Computed values

| Crystal | Symmetry | Functional | Remark | Bulk/shear modulus ratio | Longitudinal wave speed cL [km s⁻¹] | Transverse sound velocity [km s⁻¹] | Average elastic wave velocity vm [km s⁻¹] | Debye characteristic temperature [K] | Theoretical minimum κL [W m⁻¹ K⁻¹] | experiment |
|---|---|---|---|---|---|---|---|---|---|---|
| ThCoSb | F4̄3m | DFT (r2SCAN) | - | 2.28 | 4.31 | 2.26 | 2.53 | 266 | 0.61 | - |
| Sc₂MnZnC | P4/mmm | DFT (r2SCAN) | metallic, and in good metals electrons carry most of the heat | 1.27 | 6.84 | 4.24 | 4.67 | 553 | 1.3 | - |
| KCN | Cc | DFT (r2SCAN) | - | 4.15 | 3.69 | 1.58 | 1.78 | 188 | 0.48 | KCN (NaCl type, Fm-3m): Debye temperature 123 K (from elastic constants) |
| C₁₄H₄N₄F₆ | P1̄ | r2SCAN+rVV10 | - | 2.52 | 3.33 | 1.69 | 1.90 | 258 | 0.78 | - |
| α-As₂Se₃ | - | r2SCAN+rVV10 | - | 1.53 | 2.80 | 1.65 | 1.83 | 184 | 0.39 | As2Se3 (amorphous): longitudinal speed of sound 2.23 km/s (290 K), transverse speed of sound 1.29 km/s (290 K), Debye temperature 350 K (calorimetric, glass, from Cp-T curves up to Tg, ±50 K, heat capacity curves) |
| BaHf(BO3)2 | R-3c | DFT (r2SCAN) | - | 2.63 | 5.22 | 2.62 | 2.94 | 372 | 1.1 | - |
| ZrNi₄B | P6/mmm | DFT (r2SCAN) | metallic, and in good metals electrons carry most of the heat | 2.20 | 6.47 | 3.44 | 3.84 | 507 | 1.5 | - |
| SrCrF4 | I4/mcm | r2SCAN+U | - | 2.42 | 5.24 | 2.71 | 3.03 | 368 | 0.99 | - |
| C17H15BrO | C2 | r2SCAN+rVV10 | - | 2.30 | 3.41 | 1.79 | 2.00 | 279 | 0.85 | - |
| Y₃PtAu₂ | P4/mmm | DFT (r2SCAN) | metallic, and in good metals electrons carry most of the heat | 3.01 | 3.74 | 1.79 | 2.02 | 213 | 0.51 | - |
| Cr₂CoRu | Immm | DFT (r2SCAN) | metallic, and in good metals electrons carry most of the heat | 1.84 | 5.74 | 3.22 | 3.59 | 456 | 1.2 | - |
| Cs₆Bi₄O₉ | P1̄ | DFT (r2SCAN) | - | 2.53 | 2.31 | 1.18 | 1.32 | 133 | 0.30 | - |
| Y₈GeTe₄Se₃ | R3̄m | r2SCAN+rVV10 | metallic, and in good metals electrons carry most of the heat | 1.72 | 4.64 | 2.66 | 2.95 | 295 | 0.62 | - |
| La3CuSnS7 | P63 | DFT (r2SCAN) | - | 2.11 | 4.42 | 2.38 | 2.66 | 276 | 0.62 | - |
| VCu₄Zn₅ | P4/mmm | DFT (r2SCAN) | metallic, and in good metals electrons carry most of the heat | 2.61 | 4.90 | 2.47 | 2.77 | 353 | 1.0 | - |
| La₂Zn₂In₃ | Cmcm | DFT (r2SCAN) | metallic, and in good metals electrons carry most of the heat | 1.51 | 4.07 | 2.41 | 2.67 | 270 | 0.57 | - |